We ran HSE06+D3(BJ)//r²SCAN+rVV10 on Nb_4/GaN(10-10) (clean surface) (lowest-energy isomer identified, without surface reaction) (remark: the same calculation in r2SCAN+rVV10 missed its lab check; the flat form isn't level) and found that its binding energy per atom against free atoms (positive if bound) is 5.25 eV.
We ran DD-PBE0 on HSE06 geometries on the (B$_{Si}$ + N$_{O}$) complex in hafnon (hafnium orthosilicate) (charge -1, spin 1/2, about Cs symmetry, nucleus: Hf with 7 O at 2.11 to 2.36 Å and 1 N at 2.24 Å, 2.24 Å from the atom with the most spin) (remark: the isotropic part lacks core polarization) and found that its isotropic ¹⁷⁷Hf hyperfine coupling a is -21.0 MHz and its axial ¹⁷⁷Hf hyperfine coupling b (A∥ = a + 2b) is -0.57 MHz.
When the CH$_3$CH(CH$_3$)OH* → CH$_3$C(CH$_3$)OH* + H* step on an Ru(0001) slab with 1.9 chd per nm² already adsorbed (1.59 nm² cell, chd: 1,3-cyclohexadiene) is calculated with harmonic transition-state theory on RPBE//rev-vdW-DF2 (remark: any barrier to entering the layer is left out; may be too fast, as any rise to the separated fragments isn't counted), the log10 of the reaction probability per collision from the gas (300 °C, if the layer doesn't block it) is -16.1.
We ran r²SCAN+rVV10 on (0001)-oriented wurtzite AlN between shorted (111)-oriented aluminum electrodes (8 cation planes thick, fcc Al strained to fit the film, abrupt single-domain model, polarized from bottom to top, with one N vacancy in the outermost layer at the top interface, one per 58 Å², neutral cell, planes counted from the interface that the polarization points away from) (remark: not checked against measurements; an electrode reconstructed) and found that its mean cation Bader charge in cation plane 7 is 2.30 e and its mean cation Bader charge in cation plane 8 is 1.82 e.
When interstitial O near the interface of amorphous HfO2 on amorphous In3GaZn2O8 (0.5 Å into the amorphous In3GaZn2O8 from interface 2, bonded to 1 Hf + 1 O + 2 Zn at charge 0, bonded to 2 Hf + 1 Zn at charge -2) is calculated with HSE06 hybrid DFT (remark: one site in one model; the glass itself may hold the carrier; includes a wider rearrangement of the stack; the defect moves or rebonds away from this site; this method missed its lab check), the transition level above valence band of amorphous In3GaZn2O8 (0/-2) is 1.64 eV, the transition level below conduction band of amorphous In3GaZn2O8 (0/-2) is 0.63 eV, the transition level above valence band of amorphous HfO2 (0/-2) is 1.62 eV and the transition level below conduction band of amorphous HfO2 (0/-2) is 3.93 eV.
We ran RPBE on r²SCAN geometries on dissolved Pt in RhSi (space group Pnma) (rich limits set by the pure elements or spontaneous vacancies, ignoring other compounds) (remark: not checked against measurements) and found that its equilibrium activation energy of diffusion as an interstitial, from its most stable site (Rh-rich) is 3.17 eV and its equilibrium activation energy of diffusion as an interstitial, from its most stable site (Si-rich) is 4.76 eV.
When the reaction cyclo[CH2CHCHCH2CHCHCHCH]* → cyclo[CCH2CHCHCHCHCH2CH]* + H* on Al/Cu-terminated θ-CuAl2(101) is calculated with harmonic transition-state theory on r²SCAN+rVV10//rev-vdW-DF2 (remark: the same calculation in rev-vdW-DF2 missed its lab check on barriers; the surface itself rearranges), the log10 of the forward rate constant in s⁻¹ (200 °C) is 2.5, the log10 of the forward rate constant in s⁻¹ (300 °C) is 4.3, the log10 of the forward rate constant in s⁻¹ (400 °C) is 5.6 and the log10 of the backward rate constant in s⁻¹ (300 °C, per site at unit coverages) is 2.4.
When an ordered alloy with O on 1 of 8 N sites in AlN (space group P63mc) (wurtzite structure, neutral Al8N7O cell of symmetry P1, in tension along [0001], other stresses relaxed) is calculated with r2SCAN meta-GGA (remark: the cell distorts with no load, and only one orientation of that was followed; a metastable form, as the cell has a lower one with no load), the magnetic moment (per 16-atom cell, at 12.5% tensile strain) is 0.90 μB, the magnetic moment (per 16-atom cell, at 13.3% tensile strain) is 0.85 μB and the magnetic moment (per 16-atom cell, at 13.6% tensile strain) is 0.84 μB.
When the (C$_{Si}$ + Si$_{C}$) complex in 4H-silicon carbide (4H polytype, charge +1, spin 1/2, on the hexagonal site of C and the quasi-cubic site of Si, about Cs symmetry, nucleus: C with 4 Si at 1.87 to 1.91 Å, 3.11 Å from the atom with the most spin, mean of 2 alike) is calculated with HSE06 hybrid DFT, the isotropic ¹³C hyperfine coupling a is 18.7 MHz, the axial ¹³C hyperfine coupling b (A∥ = a + 2b) is 12.5 MHz, the net spin on the atom (in its Voronoi cell) is 0.113 electrons, the net s spin on the atom (in its PAW sphere) is 0.005 electrons and the net p spin on the atom (in its PAW sphere) is 0.068 electrons.
When a Ni$_{Si}$ center in sinoite (disilicon dinitride oxide) (charge +1, spin 5/2, about C1 symmetry, nucleus: Si with 1 O at 1.61 Å and 3 N at 1.70 to 1.75 Å, 3.06 Å from the atom with the most spin) is calculated with r²SCAN on HSE06 geometries (remark: the isotropic part lacks core polarization), the isotropic ²⁹Si hyperfine coupling a is 3.89 MHz and the axial ²⁹Si hyperfine coupling b (A∥ = a + 2b) is -0.30 MHz.
We ran RPBE//rev-vdW-DF2 on the reaction N2H4* → 2 NH2* on Mo(110) precovered with 4.5 N(CH3)2 per nm² (1.12 nm² cell) (remark: not checked against measurements; the layer rearranges into a higher form than its reference, and a lower one may exist) and found that its reaction energy (each species adsorbed separately) is -2.25 eV.
We ran r²SCAN ΔSCF on r²SCAN+rVV10 geometries on a surface Hf atom (bonded to 5 O, and to O of the adsorbate; 0.8 Å below the adsorbate-free surface's top heavy atom) beside intact adsorbed N2O on clean (001)-oriented monoclinic HfO$_2$ surface (adsorbate coverage of 0.95 per nm²) (remark: its lab check passed, but had no case like this; the surface is metastable, as it has a lower form; its calibration, in a metal, may not carry over; less sure for a transition metal in a compound) and found that its core-level Hf 4f7/2 binding energy (from the vacuum level of the adsorbate-free surface, calibrated to one measured line) is 22.18 eV.
We ran r2SCAN meta-GGA on a Nb$_{W}$ center in tungsten mononitride (WN) (space group Pm-3m, #221) (remark: not checked against measurements) and found that its solution energy (against bulk Nb and bulk W) is -0.90 eV.
We ran HSE06 hybrid DFT on near-interface V_O, SiO$_2$ on Si-strained Si$_{0.75}$Ge$_{0.25}$(001) (5.7 Å into the amorphous SiO2 from interface 1, total charge 0, reaction: Si-Si + HCl → Si-Cl + H-Si) (remark: one path at one site in one model; an end point may not be fully relaxed; may include a change elsewhere in the stack; more than one step, with one saddle converged; not checked against measurements) and found that its reverse barrier is 2.81 eV.
When C out-diffusion at the Si-terminated C49-TiSi$_2$(021) surface (axes a < c < b, 1.2 C atoms/nm², from its most stable site up to 2.37 Å deep to that on the surface) is calculated with r²SCAN+rVV10 on rescaled rev-vdW-DF2 geometries (remark: not checked against measurements; the real surface would probably be partly covered by its own adatoms), the overall barrier (without zero-point energy) is 0.75 eV.
When the etch reaction ZnF2(s) + THF(g) → ZnF2(THF)(g) of ZnF$_2$ (bulk) (space group P42/mnm) is calculated with RPBE//r²SCAN+rVV10 (remark: only r2SCAN+rVV10 has a lab check's verdict), the overall reaction energy per atom removed is 0.84 eV.
When a Be$_{Al}$ center in luzonite Ga$_{0.75}$Al$_{0.25}$As (space group P-43m, #215) (alloy with an ordered atomic arrangement) is calculated with HSE06 + a hydrogenic model with r²SCAN's band mass (remark: not checked against measurements), the transition level above valence band (0/-1) is 0.04 eV and the transition level below conduction band (0/-1) is 1.63 eV.
When the reaction Ti-O + H2S → Ti-SH + H-O of one molecule with one Ti-O bond in amorphous TiO2 (at one 1.88 Å bond picked for a low transition state, with the attacked Ti bonded to 6 O, and the leaving O to 3 Ti at angles of 94° and 131° to the bond) is calculated with rev-vdW-DF2 on r²SCAN+rVV10 geometries (remark: the same calculation in r2SCAN+rVV10 missed its lab check on reaction energies; a learned potential made the glass; other bonds change too; the search is unsure in glasses with a metal; the attacked bond doesn't fully break; includes a lasting rearrangement of the glass), the reaction energy (from the free gas and the empty glass, negative if favourable) is 0.42 eV.
We ran DFT (PBEsol) on barium and niobium co-doped tetragonal-phase Hf$_{0.5}$Zr$_{0.5}$O$_2$ (P42/nmc), at 6.25% and 12.5% of cation sites, respectively (0 GPa, Hf$_{13}$Zr$_{13}$Nb$_4$Ba$_2$O$_{64}$ quasirandom supercell, single configuration) (remark: not checked against measurements; the tetragonal cell is distorted, and is tetragonal only on average) and found that its shortest edge of the pseudocubic cell is 5.117 Å, its middle edge of the pseudocubic cell is 5.118 Å and its longest edge of the pseudocubic cell is 5.296 Å.
When gaseous HfBr(NMe2)2 (name: bromobis(dimethylamido)hafnium) is calculated with G0W0@ωB97X-D3(BJ)//ωB97X-D3(BJ) (remark: not checked against measurements), the binding energy of occupied level 1 (counted from the highest, with levels of like energy grouped) is 6.2 eV, the binding energy of occupied level 2 (counted from the highest, with levels of like energy grouped) is 8.7 eV, the binding energy of occupied level 3 (counted from the highest, with levels of like energy grouped) is 8.9 eV, the binding energy of occupied level 4 (counted from the highest, with levels of like energy grouped) is 10.2 eV, the binding energy of occupied level 5 (counted from the highest, with levels of like energy grouped) is 10.4 eV and the binding energy of occupied level 6 (counted from the highest, with levels of like energy grouped) is 11.1 eV.
When gaseous GeH3(CF3) (name: (trifluoromethyl)germane) is calculated with binary-encounter-Bethe (BEB) theory on G0W0 levels//ωB97X-D3(BJ) (remark: not checked against measurements), the total electron-impact ionization cross section at 200 eV is 7.83 Å², the total electron-impact ionization cross section at 500 eV is 4.93 Å² and the total electron-impact ionization cross section at 1000 eV is 3.08 Å².
When Ti–N bond cleavage in TiF$_3$-NHTi(OH)$_3$ (a cluster model of an oxidized titanium nitride surface) by HCl in aqueous solution (via initial addition of the incoming ligand to the metal, 1 M etchant as a preformed complex, 3 added explicit waters) is calculated with r²SCAN-D4/SMD//B3LYP-D4 (remark: this method missed its lab check; includes the metal's uptake of water; the metal may hold too few waters; forms with a further bridge, which can be much lower, were left out), the Gibbs energy of the reactant complex relative to the separated reactants (25 °C) is -88.0 kJ/mol, the Gibbs energy of the first transition state relative to the separated reactants (Ti-Cl forms, 25 °C) is -59.5 kJ/mol, the Gibbs energy of the intermediate relative to the separated reactants (with the bond whole and a new group other than water on the metal, 25 °C) is -92.4 kJ/mol, the Gibbs energy of the second transition state relative to the separated reactants (Ti-N breaks, 25 °C) is -56.3 kJ/mol and the Gibbs energy of the product complex relative to the separated reactants (25 °C) is -148.7 kJ/mol.
We ran HSE06 hybrid DFT on Zr on Si's site next to interstitial Cu in α-quartz SiO2 (space group P3221) (in its lowest form at each charge) (remark: not checked against measurements) and found that its lowest principal value of the elastic dipole (positive if it expands the crystal) (charge +1, Fermi level at the valence band top) is 0.9 eV, its middle principal value of the elastic dipole (positive if it expands the crystal) (charge +1, Fermi level at the valence band top) is 4.1 eV and its highest principal value of the elastic dipole (positive if it expands the crystal) (charge +1, Fermi level at the valence band top) is 11.6 eV.
We ran r²SCAN with HSE06 band edges on a Se$_{F}$ center in calcium fluoride (CaF$_2$) (space group Fm-3m, #225) (remark: a charge may not be stable; the host's gap may be too narrow; this method missed its lab check) and found that its transition level above valence band (+2/+1) is 2.94 eV and its transition level below conduction band (+2/+1) is 6.50 eV.
We ran r²SCAN + T-matrix and Boltzmann transport on an As$_{Si}$ center in β-silicon nitride (space group P6$_3$/m, #176) (orientationally averaged, -3 charge state, As displaced on relaxation into an interstitial–vacancy-like pair, without phonon–carrier scattering) (remark: this method missed its lab check on dopants that give free carriers; the defect's scattering is probably a little low; this method makes the pure crystal's conductivity far too high; a defect's relative effect may be much too large) and found that its threshold defect concentration (lowering the lattice thermal conductivity at 300 K by 10%) is 2.3e+18 cm⁻³ and its threshold defect concentration (lowering the lattice thermal conductivity at 300 K by 50%) is 3e+19 cm⁻³.
When the AlH(CH$_3$)$_2$* → Al(CH$_3$)$_2$* + H* step on Al/Ni-terminated NiAl(110) carrying 1.2 preadsorbed N,N'-diisopropylacetamidinate (iPr-amd) ligands per nm² (1.64 nm² cell, iPr-amd: N,N'-diisopropylacetamidinate) is calculated with RPBE//rev-vdW-DF2 (remark: this method puts whole depositions too far uphill), the reaction energy (each species adsorbed separately) is -0.12 eV.
When the decomposition of adsorbed Ru(CH$_3$C(CH$_2$)CH$_3$)Cl(CO)$_3$ to adsorbed RuCl(CO)$_3$ and CH$_3$C(CH$_2$)CH$_3$ species on the Al/Ru-terminated (110) surface of RuAl is calculated with harmonic transition-state theory on rev-vdW-DF2 (remark: this method missed its lab check on barriers; the barrier may be far too high, as the path may not begin at the reactant's lowest pose), the log10 of the backward rate constant in s⁻¹ (300 °C, per site at unit coverages) is 0.5.
We ran r2SCAN meta-GGA on one additional N atom incorporated in an amorphous Ru$_{70}$Ta$_{30}$ matrix (in one cell, at the highest saddle of the easiest endless path, with nearby atoms Ru 1.94, Ru 2.00, Ru 2.00, Ta 2.27, Ta 2.46, Ta 2.60 Å away) (remark: a learned potential made the glass) and found that its imaginary vibrational frequency of N in the fixed host (lowest of three modes) is 153 cm⁻¹, its vibrational frequency of N in the fixed host (middle of three modes) is 403 cm⁻¹ and its vibrational frequency of N in the fixed host (highest of three modes) is 691 cm⁻¹.
When dissolved Ag in Au (space group Fm-3m) is calculated with PBEsol on r²SCAN geometries (remark: the same calculation in r2SCAN missed its lab check on differences between solutes), the equilibrium activation energy of diffusion by vacancies, from its most stable site is 1.35 eV.
When an Ir$_{Ta}$ center in ferroelectric SBT is calculated with HSE06 hybrid DFT (remark: spin-orbit coupling matters here, and is left out; less sure for a partly filled d or f shell; the carriers may be the host's own; a charge may not be stable; the host's gap is unsure), the transition level above valence band (+4/+1) is 0.61 eV and the transition level below conduction band (+4/+1) is 3.15 eV.
We ran RPBE + harmonic transition-state theory on rescaled r²SCAN geometries and vibrations on Ar migration by the interstitial mechanism in OsAl (space group Pm-3m) (under 1 bar of Ar, as if the solution stayed dilute and no compound formed) (remark: not checked against measurements; the small cell strains the interstitial, raising its energy; the small cell strains the saddle, raising its energy) and found that its log10 of the permeability in atoms/(m s) (100 °C) is -159.1, its log10 of the permeability in atoms/(m s) (400 °C) is -81.3 and its log10 of the permeability in atoms/(m s) (800 °C) is -45.2.
We ran r²SCAN + harmonic transition-state theory on interstitial F (F$_{i}$) diffusion in Ti$_2$AlC (space group P6$_3$/mmc, #194) (direction of maximum diffusivity, lying in (001), in 1 bar HF + 1 bar H$_2$, extrapolated from the dilute limit ignoring compound formation) (remark: not checked against measurements; one saddle of the network is mostly a move of host atoms, with an assumed prefactor; beyond the dilute limit, so only a formal value) and found that its log10 of the permeability in atoms/(m s) (100 °C) is 11.2 and its log10 of the permeability in atoms/(m s) (400 °C) is 14.2.